First-principles data

Formula  Case  Theory  Remark  Result
aqueous cleavage of the Si-N bond of Si(NH2)2F-NHSiH3 (a cluster model of silicon nitride) by HO2⁻ (keeping its O-O bond)  3 further explicit waters, etchant at 1 mol/L, associative path  PBE0-D3(BJ)/SMD//B3LYP-D4  this method missed its lab check; in ωB97M-V/SMD it lies below a neighboring minimum, so is no barrier from that side  relative free energy of the second transition structure (H transfer) at 25 °C, with the sum of the isolated reactants set to zero 20.0 kJ mol⁻¹
low-density amorphous InGaZnO$_4$ (5.24 g/cm³)  O atom (bonded to 1 In, 1 Ga and 1 Zn at 1.77 to 2.09 Å), defect-free, quenched sample 2  LAK on r²SCAN geometries  such values missed their lab check; a learned potential made the glass  nuclear quadrupole coupling constant C_Q of ¹⁷O 4.06 MHz
surface step NbBr$_5$* + SiCl$_3$* → NbBr$_4$* + SiBrCl$_3$* on the silicon-terminated (10$\bar{1}$2) face of NbSi$_2$  -  harmonic transition-state theory on optB88-vdW//rev-vdW-DF2  the same calculation in rev-vdW-DF2 missed its lab check on barriers; further bonds break past the saddle  log10 of the forward rate coefficient in s⁻¹ per surface site at 200 °C, for unit coverages of the reactants 2.5; log10 of the forward rate coefficient in s⁻¹ per surface site at 300 °C, for unit coverages of the reactants 4.2; log10 of the forward rate coefficient in s⁻¹ per surface site at 400 °C, for unit coverages of the reactants 5.4; base-10 logarithm of the per-site reverse rate constant in s⁻¹ at 300 °C and unit coverages 6.2
second transition state in the aqueous cleavage of the Sn-O bond of Sn(OH)3-OSn(OH)3 (a cluster model of SnO2) by HF2⁻ with NH4⁺  3 further explicit waters, etchant at 1 mol/L, its parts already together, a path on which the metal first binds the new group; at this point: Sn-F forms and 2 H transfers  ωB97M-V/SMD//B3LYP-D4  -  Wiberg bond order between the central Sn and the leaving O 0.41; central Sn atomic charge (IAO) 1.99 e; IAO charge on the leaving O -0.87 e; WBI(Sn–F, forming) 0.07
free-standing (001) slab of monoclinic (P21/c) ZrO$_2$ with 8 cation layers  with 2 H2O taken up on each face per 27 Å² cell  HSE06 on r²SCAN+rVV10 geometries  not checked against measurements  energy with respect to the bulk monoclinic (P21/c) phase and isolated H$_2$O at 0 K 4.1 meV per cation
amorphous gallium-zinc oxide (1:2 Ga:Zn)  Zn atom (neighbours O at 1.94, 1.96 and 1.97 Å; nearest metal Zn at 2.67 Å; 1.73 Å from the defect) at an O vacancy (charge +1; the missing O was bonded to 4 Zn; nearest metals Zn at 1.7 Å, Zn at 1.7 Å, Zn at 2.2 Å, Zn at 3.2 Å and Zn at 3.3 Å)  r²SCAN  not checked against measurements; a learned potential made the glass; the structure isn't a minimum in HSE06; the isotropic part lacks core polarization; this form is never the stable one in HSE06  Fermi contact term a$_{iso}$ for ⁶⁷Zn 242 MHz; ⁶⁷Zn HFC tensor principal value of least magnitude 229 MHz; intermediate-magnitude principal component of the zinc-67 hyperfine interaction 233 MHz; ⁶⁷Zn hyperfine principal value (largest in magnitude) 265 MHz
gas-phase DEA reaction SeBr$_4$ + e⁻ → SeBr$_3$ + Br⁻  -  B2GP-PLYP-D3(BJ)//ωB97X-D3(BJ)  not checked against measurements  thermochemical threshold at 0 K -1.99 eV
TaCl surface species on an Al$_3$Ta(110) slab with aluminum termination  -  rev-vdW-DF2  this method missed its lab check  formation energy, ΔE$_{form}$, using solid Ta, HCl gas and H$_2$ gas as references -0.19 eV